Computed values

bare amorphous InGaZnO4, surface O atom (bonded to Ga, Zn and In, and to Hf of the adsorbate; 1.7 Å below the adsorbate-free surface's top heavy atom) beside intact adsorbed HfCl4, coverage 0.86 per nm² by r2SCAN+rVV10 (remark: one small patch, and a learned potential made the glass) -> O–Ga bond length 1.92 angstrom, O–Zn bond length 2.00 angstrom, O–In bond length 2.40 angstrom, distance from surface O to the bonded Hf atom of the adsorbate 2.23 angstrom